First-principles data

formula, space group, system, functional, remark, substitution energy [eV]
2H-MoTe2, -, "P substituting for Mo, 1/8 substitution", MS1, doubtful: it includes the strain energy of another functional's geometry, 3.12
beta-MoSi2, -, "Pd substituting for Si, 1/18 substitution", PBEsol, -, 1.00
Ni2In3, "P-3m1, #164", "Ir substituting for In (6-fold site), 1/18 substitution", r²SCAN+SOC, doubtful, 1.48
Ga7P4As2Sb, "R3m, #160", "In substituting for Ga (site 3 of 7), 1/21 substitution", WC, doubtful: it includes the strain energy of another functional's geometry, 0.35
CrWCN, "P3m1, #156", "P substituting for N, 1/9 substitution", LDA, doubtful: it includes the strain energy of another functional's geometry, 2.25
Ni2AuSe3, "P-3m1, #164", "Pd substituting for Ni (6-fold site), 1/12 substitution", r2SCAN, -, -0.09
Sr5Ga2Bi, "Fmmm, #69", "Si substituting for Ga, 1/8 substitution", rev-vdW-DF2, doubtful: it includes the strain energy of another functional's geometry, -0.25
Hf2SnGeO8, "Cmm2, #35", "Ti substituting for Sn, 1/4 substitution", r2SCAN, -, -4.42